Simulation summary

We ran DFT (PBEsol) on the (100) surface of BaNbMnAs2 (I-4m2) (6.0 Å film) and found that its mean distance to the nearest neighbour is 2.630 Å, its distance between the film's outermost nuclei is 4.294 Å and its shortest distance between two atoms is 2.404 Å.

We ran DFT (PBE) on a trigonal lithium indium telluride(112̄0) slab (P3m1, No. 156) (t_film = 4.6 Å) and found that its mean distance to the nearest neighbour is 2.706 Å, its distance between the film's outermost nuclei is 3.122 Å and its shortest distance between two atoms is 2.671 Å.